Calculated properties

* Mo6 Ta1 W5 in Immm, no. 71: r²SCAN N(E<sub>F</sub>) with SOC 0.42 per eV per atom
* C<sub>10</sub>H<sub>19</sub>Br<sub>2</sub>N<sub>3</sub> in P2<sub>1</sub>, no. 4: r²SCAN+rVV10 elastic tensor component C<sub>11</sub> 20.5 GPa, elastic tensor component C<sub>12</sub> 9.1 GPa, elastic tensor component C<sub>13</sub> 8.1 GPa, elastic tensor component C<sub>22</sub> 14.2 GPa, elastic tensor component C<sub>23</sub> 11.4 GPa, elastic tensor component C<sub>33</sub> 21.7 GPa